First-principles data

Fd-3m Si(111) deposited on I4/mmm Bi2O2Se(101) by r2SCAN+rVV10 → work of separation (WoS) 1.81 J m-2
CoFe5 (space group Cmmm, no. 65) by r2SCAN+SOC → magnetic anisotropy constant K 0.25 MJ/m³, magnetic anisotropy ΔE 0.018 meV per magnetic atom, μ₀H_K 0.25 T, magnetic hardness parameter √(K/(μ₀M_s²)) 0.22, theoretical maximum energy product 453 kJ/m³
Tl2HfSe3 (space group P21/m), Tl on Se's site, site 2e at 0.45 0.25 0.29 by DD-RSH-CAM → trap level Et − Ev (3+/2+) 0.34 eV, trap depth Ec − Et (3+/2+) 0.75 eV, trap level Et − Ev (2+/+) 0.62 eV, trap depth Ec − Et (2+/+) 0.46 eV
Zn3PtZr4 (space group Pmm2, no. 25) by DFT-r2SCAN → principal EFG component Vzz at the Pt site 26.8 ×10²¹ V/m², (Vxx − Vyy)/Vzz at the Pt site 0.16
Zn2Ti3Sc2 (space group R3m, no. 160) by DFT-r2SCAN → Weiss temperature 24 K
Bi2SrO4 (space group C2/m, no. 12), oxygen interstitial, at the allowed chemical potentials that minimize its formation energy by r2SCAN+rVV10 with HSE06 band edges → E_f(q = +2, EF = E_VBM) -0.34 eV
Cs8I4Br3 (space group C2/m) by r2SCAN+rVV10 → total magnetic moment per atom 0.00 Bohr magnetons per atom
AlPtMnTi (space group F-43m, no. 216) by DFT-r2SCAN → m*_pol (electron) 1.1 m_0
VAl2S4 (space group C2/m, no. 12) by r2SCAN+SOC → orbital moment μL of V for spins parallel to [−0.19 0.09 1] -0.022 Bohr magnetons, orbital moment μL of V for spins parallel to [0.66 −0.17 1] -0.024 Bohr magnetons
geikielite (TiMgO3), antisite titanium on the magnesium sublattice, at the allowed chemical potentials that minimize its formation energy by r2SCAN with HSE06 band edges (remark: further charges may be stable) → E_f(q = 0, EF = E_VBM) 0.39 eV
Y4Hf3O12 (space group P-1), interstitial O, in the growth that favours it most by r2SCAN with HSE06 band edges → E_f(q = +2, EF = E_VBM) 0.79 eV
InIrRhNb (space group I-4m2, no. 119), 193Ir Mössbauer parameters by DFT-r2SCAN → quadrupolar splitting for Ir -0.94 mm/s, principal EFG component Vzz at the Ir site -6.13 ×10²¹ V/m², (Vxx − Vyy)/Vzz at the Ir site 0.00
AlBa3P3 (space group Cmce, no. 64) by HSE06+SOC → Seebeck coefficient at zero doping and T = 600 K -250 uV/K
baddeleyite-type NbON, niobium interstitial by r2SCAN with HSE06 band edges (remark: further charges may be stable) → E_ZPL (hole capture, initial charge +3) 1.42 eV, Franck-Condon shift dFC for capture of a hole by a center of charge +3 0.40 eV, average phonon energy for hole capture in charge state +3 69 meV, emission peak energy for radiative hole capture in charge state +3 1.02 eV, emission FWHM at 300 K for hole capture in charge state +3 0.42 eV
Ba3BO3As (space group P63/mmc, no. 194), iron incorporated on the barium sublattice, crystallographic site 2b, atomic coordinates (0, 0, 0.25) by r2SCAN with HSE06 band edges → number of unpaired electrons per defect of charge 0 4, number of unpaired electrons per defect of charge -1 3, number of unpaired electrons per defect of charge -2 2
AgCoSc2 (space group P4/mmm, no. 123) by r2SCAN+SOC → Sc orbital moment for magnetization along the c axis -0.006 Bohr magnetons, Sc orbital magnetic moment (spin quantization axis along a) -0.006 Bohr magnetons
CsI2 (space group C2/m, no. 12) by r2SCAN+rVV10 shifted to the HSE06 gap → refractive index at a wavelength of 589 nm 2.99
amorphous Sc0.7Ga0.3O1.5 on GaN by DFT-r2SCAN (remark: a learned potential made the glass) → insulator density 4.095 g/cm^3, ε∞ of the gate dielectric 3.966
HgRb2CsF5 (space group I4/mcm, no. 140) by DFT-r2SCAN → principal EFG component Vzz at the Hg site -16.3 ×10²¹ V/m², (Vxx − Vyy)/Vzz at the Hg site 0.00, Hg quadrupolar coupling constant CQ (absolute value) 153 MHz, frequency of the uppermost Hg NQR line 76.5 MHz
interstitial chlorine at an abrupt SiO2/Si(111) interface, 1.95·10¹⁴ at./cm² by DFT-r2SCAN (remark: another sort of site lies lower; a lone dopant may differ; an idealized interface; this method failed its lab check) → interface segregation energy E_seg with respect to bulk Si -2.06 eV
Au2Ti (space group I4/mmm, no. 139) by DFT-r2SCAN → principal EFG component Vzz at the Au site -10.3 ×10²¹ V/m², (Vxx − Vyy)/Vzz at the Au site 0.00
UY3Tl3Se8 (space group R-3m, no. 166) by r2SCAN+rVV10 → U–Se nearest-neighbor distance 2.85 Å, Y–Se nearest-neighbor distance 2.87 Å, Tl–Se nearest-neighbor distance 3.29 Å
IrGdSi (space group Pnma, no. 62) by DFT-r2SCAN → Ir quadrupolar coupling constant CQ (absolute value) 250 MHz, frequency of the uppermost Ir NQR line 143 MHz
AlIr5Y2B2 (space group P4/mbm, no. 127) by DFT-r2SCAN → B quadrupolar coupling constant CQ (absolute value) 0.173 MHz, frequency of the uppermost B NQR line 0.097 MHz